We ran hybrid DFT (HSE06) on tetragonal rutile tin dioxide and found that its HSE06 bulk modulus is 211 GPa, its shear modulus (HSE06) is 101 GPa and its modulus of elasticity (HSE06) is 262 GPa. Measurements on it find a bulk modulus of 212.3 GPa (adiabatic), a shear modulus of 101.7 GPa and a Young's modulus of 263 GPa (298 K).

We ran hybrid DFT (HSE06) on Na2B3O (I4/mmm) and found that its HSE06 bulk modulus is 103 GPa, its shear modulus (HSE06) is 58 GPa and its modulus of elasticity (HSE06) is 145 GPa.

We ran hybrid DFT (HSE06) on NaAgCu2O4 (C2/m) (remark: relaxed again to a volume 8% larger than its try's) and found that its HSE06 bulk modulus is 46 GPa, its shear modulus (HSE06) is 22 GPa and its modulus of elasticity (HSE06) is 58 GPa.

We ran hybrid DFT (HSE06) on NaBeN (Cmce) and found that its HSE06 bulk modulus is 80 GPa, its shear modulus (HSE06) is 36 GPa and its modulus of elasticity (HSE06) is 94 GPa.

We ran hybrid DFT (HSE06) on KAuO2 (potassium aurate) (Cmcm) (remark: relaxed again to an a axis 10% longer than its try's) and found that its HSE06 bulk modulus is 35 GPa, its shear modulus (HSE06) is 17 GPa and its modulus of elasticity (HSE06) is 43 GPa.